Computed values

Sb3O(PO4)3 (P21/m, No. 11)
functional: DFT-r2SCAN
E_hull: 127 meV per atom
atomization energy per atom: 4.75 eV atom⁻¹
crystallographic density D_x: 3.73 g/cc
ΔH_f (incl. SOC): -1.859 eV atom⁻¹